At the r2SCAN level, paracelsian (BaAl2Si2O8) shows a maximum phonon frequency of 1129 1/cm, a frequency of the uppermost LO branch as q → 0 of 1129 1/cm, a mean vibrational frequency of 488 1/cm, a Debye temperature from the mean phonon frequency of 937 K, a maximum phonon gap of 119 1/cm and a vibrational zero-point energy of 90.8 meV atom⁻¹. At the r2SCAN level, KYGeS4 (#4) shows a n for E ∥ (θ = 3° from z, φ = 0° from x) of 1.950, a refractive index for polarisation parallel to the b-axis of 2.190 and a n for E ∥ (θ = 87° from z, φ = 180° from x) of 2.240. According to r2SCAN, CuU3O10 (#2) (at 600 K) has an a-axis κ_ph within one 100 nm crystallite of 1.9 W/(m·K), a lattice contribution to the thermal conductivity along b within one grain of size 100 nm of 1.7 W/(m·K) and a single-grain lattice thermal conductivity κ_l (c axis, 100 nm grain) of 2.1 W/(m·K). According to r2SCAN, TaMnRuSn (F-43m) (remark: without LO-TO splitting) has a highest-frequency Γ mode without LO–TO splitting of 266 1/cm. At the r2SCAN + SOC level, YP7 (#14) (remark: The undoped crystal's own electrons and holes change the coefficient by 10 μV/K or more up to 10¹⁸ per cm³ at 600 K and up to 10¹⁹ at 900 K, and the second set's often at heavier doping and lower temperature too. Those values, of which some even have their sign reversed, hang on the gap, and on giving electrons and holes the same relaxation time. r2SCAN usually makes a gap too narrow. HSE06 gives these bands a gap of 1.14 eV) shows a conductivity-to-relaxation-time ratio (undoped, most conductive direction, 600 K) of 0.013 ×10¹⁸ per Ω m s, a conductivity-to-relaxation-time ratio (undoped, most conductive direction, 900 K) of 0.24 ×10¹⁸ per Ω m s, an intrinsic conductivity per relaxation time σ/τ at 600 K along the second most conductive axis of 0.0067 ×10¹⁸ per Ω m s, an intrinsic conductivity per relaxation time σ/τ at 900 K along the second most conductive axis of 0.12 ×10¹⁸ per Ω m s, a smallest principal value of intrinsic σ/τ at 600 K of 0.0024 ×10¹⁸ per Ω m s and a smallest principal value of intrinsic σ/τ at 900 K of 0.056 ×10¹⁸ per Ω m s. According to r2SCAN, Cu2ZnSnS4 (I-42m) has an average linear TEC at T = 100 K of 4.3 10⁻⁶/K, an average linear TEC at T = 200 K of 8.3 10⁻⁶/K, an average linear TEC at T = 300 K of 9.7 10⁻⁶/K, an average linear TEC at T = 400 K of 10.2 10⁻⁶/K, an average linear TEC at T = 500 K of 10.5 10⁻⁶/K and an average linear TEC at T = 700 K of 10.7 10⁻⁶/K. At the r2SCAN level, Mg2SnO4 (#55) (at 300 K) shows a phonon frequency at 50% of cumulative κ_lat (grain size 100 nm) of 135 1/cm and a phonon frequency at 90% of cumulative κ_lat (grain size 100 nm) of 339 1/cm. According to r2SCAN, YbBi2O4Br (#123) (at 600 K) has a cubic anharmonic force as a percentage of the harmonic force at classical thermal displacements of 21, a % of heat-carrying phonon scattering from 4ph processes of 16 and a Wigner coherence term as a percentage of total κ_L of 10. At the r2SCAN level, Mg2TaN3 (Cmc21) shows a Mg root mean square displacement (1D RMSD) at 298 K of 0.078 Å, a Ta root mean square displacement (1D RMSD) at 298 K of 0.060 Å and a N root mean square displacement (1D RMSD) at 298 K of 0.076 Å. According to r2SCAN, SrMgF4 (#36) (remark: without LO-TO splitting) has a highest-frequency Γ mode without LO–TO splitting of 518 1/cm. At the HSE06 level, BaCu3InS4 (#40) shows an ε_∞ of 6.21, a refractive index (RI) of 2.49, a birefringence Δn of 0.010, an optical reflectivity at photon energies below E_g of 0.183 and an α_el of 28.8 Å³ per formula unit. At the r2SCAN level, YBi2InO6 (P21/c) shows an Y root mean square displacement (1D RMSD) at 298 K of 0.072 Å, a Bi root mean square displacement (1D RMSD) at 298 K of 0.081 Å, an In root mean square displacement (1D RMSD) at 298 K of 0.067 Å and an O root mean square displacement (1D RMSD) at 298 K of 0.095 Å. According to r2SCAN, Ca2BN2F (#62) (at 300 K) has a heat-carrier mean free path (median) of 12 nm, a median group speed of heat-conducting phonon modes of 3.1 km/s and a median lifetime of heat-carrying phonons of 3.5 ps. According to r2SCAN, Ba3Ti3O6(BO3)2 (#189) (remark: has imaginary modes) has a min. phonon freq. (imag. as negative) of -162 1/cm, a maximum phonon frequency of 1376 1/cm and a frequency of the uppermost LO branch as q → 0 of 1375 1/cm. At the r2SCAN+rVV10 and HSE06 level, C4H8Cl2NpO3 (#15) shows a static k value of 5.3. At the r2SCAN+rVV10 and r2SCAN level, C24H20BCs (I-42m) shows a frequency ω of the strongest infrared-active mode of 756 1/cm, a maximum IR mode intensity of 280 km/mol, a total IR intensity of 1818 km/mol and a wavenumber of the highest-lying longitudinal polar phonon of 3163 1/cm. At the r2SCAN + SOC level, holes in BaSr2AsN (P4/mmm) (remark: The undoped crystal's own electrons and holes change the coefficient by 10 μV/K or more up to 10¹⁹ per cm³ at 300 K, up to 10²⁰ at 600 K and up to 10²⁰ at 900 K, and the second set's often at heavier doping and lower temperature too. Those values, of which some even have their sign reversed, hang on the gap, and on giving electrons and holes the same relaxation time. r2SCAN usually makes a gap too narrow. HSE06 gives these bands a gap of 0.50 eV) shows a maximum S²σ/τ at 300 K of 10 ×10¹⁰ W/(m K² s), a maximum S²σ/τ at 600 K of 31 ×10¹⁰ W/(m K² s) and a maximum S²σ/τ at 900 K of 54 ×10¹⁰ W/(m K² s). At the r2SCAN+rVV10 level, K2MgZr2Se6 (#12) (at 300 K) shows a lattice component of thermal conductivity (κ_l) of 1.6 W/(m·K), an isotopically pure κ_ph of 1.6 W/(m·K), a lattice thermal conductivity including grain-boundary scattering (100 nm grains) of 1.3 W/(m·K), a thermal diffusivity α (lattice only) of 1.1 mm²/s, a volumetric specific heat at constant volume of 1.43 MJ/(m³ K) and a mode-heat-capacity-weighted average anharmonic linewidth as a percentage of frequency of 3.8. According to r2SCAN, Mg3PN (P4/mbm) has a frequency ω of the strongest infrared-active mode of 557 1/cm, a maximum IR mode intensity of 1448 km/mol, a total IR intensity of 5235 km/mol and a wavenumber of the highest-lying longitudinal polar phonon of 652 1/cm. At the r2SCAN+rVV10 level, GeTeSe (Immm) shows an E_form of -0.11 eV per atom. At the r2SCAN + SOC level, Sr2AuAs (#225) (remark: The undoped crystal's own electrons and holes change the coefficient by 10 μV/K or more up to 10¹⁸ per cm³ at 600 K and up to 10¹⁹ at 900 K, and the second set's often at heavier doping and lower temperature too. Those values hang on the gap, and on giving electrons and holes the same relaxation time. r2SCAN usually makes a gap too narrow. HSE06 gives these bands a gap of 0.72 eV) shows an intrinsic carrier density at 600 K of 1.2e+17 cm⁻³ and an intrinsic carrier density at 900 K of 2.4e+18 cm⁻³. According to r2SCAN+rVV10, MgGa2TeSe3 (#1) (at 600 K) has a κ_ph ∥ a of 2.5 W/(m·K), a κ_lat (b axis) of 2.5 W/(m·K) and a κ_lat (c axis) of 3.4 W/(m·K). At the HSE06 + SOC level, conduction electrons in orthorhombic Ag2SO4 (#70) shows a maximum S²σ/τ at 300 K of 2.9 ×10¹⁰ W/(m K² s), a maximum S²σ/τ at 600 K of 8.1 ×10¹⁰ W/(m K² s) and a maximum S²σ/τ at 900 K of 15 ×10¹⁰ W/(m K² s). According to r2SCAN, Na3Sr2TaO6 (C2/m) has an average self-force constant of Na of 56 N/m, an average self-force constant of Sr of 156 N/m, an average self-force constant of Ta of 460 N/m and an average self-force constant of O of 162 N/m. At the r2SCAN+rVV10 level, InGa2Sb3 (#9) shows a first moment of the normalized indium partial phonon density of states of 118 1/cm, a first moment of the normalized gallium partial phonon density of states of 161 1/cm and a first moment of the normalized antimony partial phonon density of states of 128 1/cm. According to HSE06, BaTaNbS6 (#143) has an ε_∞ of 7.58, a refractive index (RI) of 2.75, a birefringence Δn of 0.580, an optical reflectivity at photon energies below E_g of 0.218 and an α_el of 35.9 Å³ per formula unit. At the r2SCAN level, Hf5Ge3 (#193) (at 600 K) shows a heat-carrier mean free path (median) of 31 nm, a median group speed of heat-conducting phonon modes of 2.4 km/s and a median lifetime of heat-carrying phonons of 13 ps. According to r2SCAN+rVV10, orthorhombic CaBr2 (at 300 K) has a κ_ph ∥ a of 1.4 W/(m·K), a κ_lat (b axis) of 1.6 W/(m·K) and a κ_lat (c axis) of 1.7 W/(m·K). According to HSE06 + SOC, conduction electrons in wurtzite CdS (#186) has a S (900 K, doping 1e+19 cm⁻³) of -226 μV/K and a S (900 K, doping 1e+20 cm⁻³) of -81 μV/K. At the r2SCAN+rVV10 level, ScPSe2S2 (P-1) shows a vibrational contribution to the free energy at 50 K of 42 meV atom⁻¹, a vibrational contribution to the free energy at 100 K of 38 meV atom⁻¹, a vibrational contribution to the free energy at 200 K of 22 meV atom⁻¹, a vibrational contribution to the free energy at 298 K of -4 meV atom⁻¹, a vibrational contribution to the free energy at 600 K of -125 meV atom⁻¹ and a vibrational contribution to the free energy at 1000 K of -344 meV atom⁻¹. According to r2SCAN, SrCaB5O9Cl·H2O (#1) (remark: signs depend on the cell's orientation) has a piezo coefficient d31 of -1.8 pC/N, a piezo coefficient d32 of -1.3 pC/N, a piezo coefficient d33 of 6.8 pC/N, a piezo coefficient d34 of 4.2 pC/N, a piezo coefficient d35 of -2.2 pC/N and a piezo coefficient d36 of -1.2 pC/N. According to r2SCAN, NaYGeO4 (#62) (at 300 K) has a cubic anharmonic force as a percentage of the harmonic force at classical thermal displacements of 16, a % of heat-carrying phonon scattering from 4ph processes of 5 and a Wigner coherence term as a percentage of total κ_L of 7.